Simulation summary

With r²SCAN, we obtain for BeZn3TeS3 [R3m, #160] a lowest photon energy hν with α ≥ 10 μm⁻¹ of 3.720 eV, an optical reflectivity at a wavelength of 589 nm of 20.67 %, a n(589 nm) of 2.667, an extinction coefficient at 589 nm of 0.041, a n(193 nm) of 2.632 and an extinction coefficient at 193 nm of 2.515. With r2SCAN+D3(BJ), we obtain for BNH5I [Cmc21] a lowest photon energy hν with α ≥ 10 μm⁻¹ of 5.408 eV, an optical reflectivity at a wavelength of 589 nm of 8.762 %, a n(589 nm) of 1.841, an extinction coefficient at 589 nm of 0.000, a n(193 nm) of 2.567 and an extinction coefficient at 193 nm of 0.381. With rev-vdW-DF2, we obtain for the titanium ruthenium iron germanide TiRuFeGe [F-43m, #216] a lowest photon energy hν with α ≥ 10 μm⁻¹ of 0.936 eV, an optical reflectivity at a wavelength of 589 nm of 58.53 %, a n(589 nm) of 5.841, an extinction coefficient at 589 nm of 3.088, a n(193 nm) of 1.699 and an extinction coefficient at 193 nm of 2.406. With r²SCAN, we obtain for NaZrPO5 [C2/c, #15] (+3.6% biaxial strain in the (001) plane, other dimensions held) a lowest photon energy hν with α ≥ 10 μm⁻¹ of 5.043 eV, an optical reflectivity at a wavelength of 589 nm of 8.201 %, a n(589 nm) of 1.803, an extinction coefficient at 589 nm of 0.000, a n(193 nm) of 1.578 and an extinction coefficient at 193 nm of 0.649. Calculations on strontium peroxide (SrO2) [Pnma, #62] (+1.6% biaxial strain in the (001) plane) with r²SCAN yield a lowest photon energy hν with α ≥ 10 μm⁻¹ of 6.501 eV, an optical reflectivity at a wavelength of 589 nm of 6.931 %, a n(589 nm) of 1.715, an extinction coefficient at 589 nm of 0.000, a n(193 nm) of 1.957 and an extinction coefficient at 193 nm of 0.141. Calculations on Bi2InO4F [C2/m, #12] (-1.6% biaxial strain in the (001) plane) with r²SCAN yield a lowest photon energy hν with α ≥ 10 μm⁻¹ of 3.855 eV, an optical reflectivity at a wavelength of 589 nm of 17.68 %, a n(589 nm) of 2.451, an extinction coefficient at 589 nm of 0.000, a n(193 nm) of 2.445 and an extinction coefficient at 193 nm of 1.369. Calculations on the beryllium manganese selenide BeMnSe2 [I-42d, #122] with r²SCAN yield a lowest photon energy hν with α ≥ 10 μm⁻¹ of 3.006 eV, an optical reflectivity at a wavelength of 589 nm of 21.36 %, a n(589 nm) of 2.719, an extinction coefficient at 589 nm of 0.000, a n(193 nm) of 2.423 and an extinction coefficient at 193 nm of 1.391. Calculations on Zr2N2Te [Immm, #71] (+3% biaxial strain in the (001) plane, other dimensions held) with AM05 yield a lowest photon energy hν with α ≥ 10 μm⁻¹ of 2.106 eV, an optical reflectivity at a wavelength of 589 nm of 38.83 %, a n(589 nm) of 4.253, an extinction coefficient at 589 nm of 0.465, a n(193 nm) of 2.069 and an extinction coefficient at 193 nm of 1.722. Calculations on BaZrSnO5 [C2/c] with HSE yield a lowest photon energy hν with α ≥ 10 μm⁻¹ of 5.289 eV, an optical reflectivity at a wavelength of 589 nm of 9.860 %, a n(589 nm) of 1.915, an extinction coefficient at 589 nm of 0.000, a n(193 nm) of 2.510 and an extinction coefficient at 193 nm of 0.454. With HSE, we obtain for the zinc mercury telluride Zn5HgTe6 [P1, #1] a lowest photon energy hν with α ≥ 10 μm⁻¹ of 2.171 eV, an optical reflectivity at a wavelength of 589 nm of 38.19 %, a n(589 nm) of 4.203, an extinction coefficient at 589 nm of 0.354, a n(193 nm) of 1.433 and an extinction coefficient at 193 nm of 2.342. Calculations on the copper cadmium indium sulfide CuCd2InS4 [Cm, #8] with N12 yield a lowest photon energy hν with α ≥ 10 μm⁻¹ of 2.494 eV, an optical reflectivity at a wavelength of 589 nm of 21.54 %, a n(589 nm) of 2.699, an extinction coefficient at 589 nm of 0.276, a n(193 nm) of 2.254 and an extinction coefficient at 193 nm of 1.517. Calculations on Ag2MnSeO6 [R3] with PBE0-1/3 yield a lowest photon energy hν with α ≥ 10 μm⁻¹ of 4.588 eV, an optical reflectivity at a wavelength of 589 nm of 14.43 %, a n(589 nm) of 2.225, an extinction coefficient at 589 nm of 0.000, a n(193 nm) of 2.147 and an extinction coefficient at 193 nm of 1.015. Calculations on zinc metatitanate (ZnTiO3) [Pnma, #62] with HSE yield a lowest photon energy hν with α ≥ 10 μm⁻¹ of 4.069 eV, an optical reflectivity at a wavelength of 589 nm of 17.55 %, a n(589 nm) of 2.442, an extinction coefficient at 589 nm of 0.000, a n(193 nm) of 1.769 and an extinction coefficient at 193 nm of 1.187. Calculations on K2SBr3Cl3 [Fmm2, #42] with mTASK yield a lowest photon energy hν with α ≥ 10 μm⁻¹ of 2.619 eV, an optical reflectivity at a wavelength of 589 nm of 17.87 %, a n(589 nm) of 2.464, an extinction coefficient at 589 nm of 0.000, a n(193 nm) of 0.191 and an extinction coefficient at 193 nm of 0.422. Calculations on the silver mercury indium sulfide AgHg2InS4 [Cm, #8] with HSE yield a lowest photon energy hν with α ≥ 10 μm⁻¹ of 2.451 eV, an optical reflectivity at a wavelength of 589 nm of 21.61 %, a n(589 nm) of 2.675, an extinction coefficient at 589 nm of 0.381, a n(193 nm) of 2.293 and an extinction coefficient at 193 nm of 1.278. Calculations on HgZnSSe [P63mc] with r²SCAN yield a lowest photon energy hν with α ≥ 10 μm⁻¹ of 2.421 eV, an optical reflectivity at a wavelength of 589 nm of 23.61 %, a n(589 nm) of 2.841, an extinction coefficient at 589 nm of 0.353, a n(193 nm) of 2.026 and an extinction coefficient at 193 nm of 1.617.